Computed values

Hg3ScBr6 (C2/m, monoclinic) by r2SCAN+rVV10 -> magnetic moment per atom 0.00 μB per atom
AgMoF8 (P31c) by r2SCAN+U -> magnetic moment per atom 0.00 μB per atom
LiBa2Mg3 (P6_3/mmc, hexagonal) by DFT (r2SCAN) -> magnetic moment per atom 0.00 μB per atom
NbTe3 (P2_1/m, monoclinic) by rev-vdW-DF2 -> magnetic moment per atom 0.00 μB per atom